* bare Rh(111), In atom (in ClIn; bonded to Cl, and to 3 Rh of the surface) of reacted InCl3 (split into ClIn (on Rh) and 2 × Cl (on Rh)), coverage 1.01 per nm²: RPBE ΔSCF on r²SCAN+rVV10 geometries (remark: its lab check passed, but had no case like this; its calibration, in a metal, may not carry over; other products may be lower) indium 3d5/2 electron binding energy below the Fermi level after calibration against a single experimental peak 443.88 eV
* clean Cu(111) surface, reaction [C5H4N]* + Ru(dmbd)(CO)3 → [C5H4N]Ru(dmbd)(CO)2* + CO (Ru(dmbd)(CO)3 = tricarbonyl(2,3-dimethylbutadiene)ruthenium) at a full inhibitor layer of pyridine (bound by pyridine → C5H4N* + ½ H2; 4.7 per nm²), 1.48 nm² cell: rev-vdW-DF2//r²SCAN+rVV10 (remark: not checked against measurements; from a constrained structure, not a true saddle) transition-state energy relative to the separated reactants 2.43 eV, activation energy E_a referenced to the adsorbed state 2.88 eV
* the gas-phase reaction [NbI5]2 → 2 NbI5: a collision-limit estimate on PBE0-D3(BJ) (remark: not checked against measurements) log10 of an upper bound on the high-pressure rate constant in s⁻¹ at 200 °C 11.9
* MgO in Fm-3m, Sr on Mg's site, neutral, 1e20 defects/cm³: r²SCAN + T-matrix and Boltzmann transport (remark: this method missed its lab check) average phonon-defect relaxation rate 1/τ at 2 THz, mass mismatch only 0.84 ns⁻¹, average phonon-defect relaxation rate 1/τ at 3 THz, mass mismatch only 7.5 ns⁻¹, average phonon-defect relaxation rate 1/τ at 4 THz, mass mismatch only 69 ns⁻¹, average phonon-defect relaxation rate 1/τ at 6 THz, mass mismatch only 120 ns⁻¹, average phonon-defect relaxation rate 1/τ at 8 THz, mass mismatch only 32 ns⁻¹, average phonon-defect relaxation rate 1/τ at 12 THz, mass mismatch only 20 ns⁻¹
* second transition state in the aqueous cleavage of the Si-H bond of Si(SiH3)(CH3)(OH)-H (a cluster model of silicon with carbon) by HF, 3 further explicit waters, etchant at 1 mol/L, associative path; at this point: Si-H breaks and H transfer: B3LYP-D4/C-PCM internuclear distance of the scissile Si–H bond to the leaving group 1.742 angstrom, magnitude of the imaginary frequency ν‡ 906 cm^-1
* Pt on Se's site in free-standing monolayer 2H-WSe2: r²SCAN+rVV10 (remark: such values missed their lab check) acceptor ionization energy (0/-) 1.79 eV, (0/-) level's depth below the conduction band minimum -0.09 eV, (0/-1) transition level referenced to vacuum -3.56 eV
* gas-phase dissociative ionization e⁻ + YHEt2 → YEt2 + H⁺ + 2 e⁻: ωB97M-V//ωB97X-D3(BJ) (remark: not checked against measurements) E_th (thermochemical, 0 K) 16.68 eV
* 3-hexyne adsorbed on diamond(100)-(2×1), with one H on each dimer atom, coverage 0.99 per nm², intact: r²SCAN+rVV10 net charge of the adsorbed species by Bader partitioning -0.01 e, change in vacuum level on adsorption -0.03 eV